{"formula": "bare Cu(111) versus dried amorphous SiO2, with strained, exposed Si and 1.4 free OH per nm²", "case": "initial uptake of tetrakis(ethylmethylamido)hafnium with no inhibitor, P_prec = 10 Pa", "xc": "transition-state theory on optB88-vdW//r2SCAN+rVV10 (no better than guessing on published processes)", "remark": "r2SCAN+rVV10 missed its lab check on sticking probabilities; first steps on ideal surfaces, not a film's selectivity; one patch of a glass that a learned potential made; the slab has a lower form; this approach missed its lab check on selectivity; uptake on Cu(111) may be too high; uptake on dried SiO2 may be too high", "log10 of the uptake rate on Cu(111) over that on dried SiO2 (150 °C)": 0.0, "log10 of the uptake rate on Cu(111) over that on dried SiO2 (250 °C)": 0.0, "log10 of the uptake rate on Cu(111) over that on dried SiO2 (350 °C)": -0.3}